First-principles data

Compound  Method  Remark  Result
non-crystalline In-Si-Zn oxide with In, Si and Zn in a 3:1:2 molar ratio  HSE  a learned potential made the glass; not checked against measurements  electron effective mass (mean) 0.284 m0
amorphous InGaZnO4 of low density (5.53 g/cm³)  HSE  a learned potential made the glass; not checked against measurements  electron effective mass (mean) 0.279 m0
non-crystalline In-Ga-Zn oxide with In, Ga and Zn in a 5:1:6 molar ratio  TASK  a learned potential made the glass; not checked against measurements  electron effective mass (mean) 0.262 m0
amorphous Al-Sn-Zn oxide (Al:Sn:Zn = 1:2:4)  TASK  a learned potential made the glass; not checked against measurements  electron effective mass (mean) 0.332 m0
non-crystalline In-Al oxide with In and Al in a 2:1 molar ratio  TASK  a learned potential made the glass; not checked against measurements  electron effective mass (mean) 0.327 m0
amorphous In-Si oxide (In:Si = 14:1)  HSE  a learned potential made the glass; not checked against measurements  electron effective mass (mean) 0.224 m0
non-crystalline In-Y oxide with In and Y in a 5:1 molar ratio  r²SCAN  a learned potential made the glass; not checked against measurements  electron effective mass (mean) 0.249 m0; ion-clamped dielectric constant 4.41; density 6.63 g/cm³
non-crystalline In-Ga-Zn oxide with In, Ga and Zn in a 1:3:2 molar ratio  r²SCAN  a learned potential made the glass; not checked against measurements  electron effective mass (mean) 0.258 m0
non-crystalline Ga-Zn oxide with Ga and Zn in a 1:5 molar ratio  HSE  a learned potential made the glass; not checked against measurements  electron effective mass (mean) 0.279 m0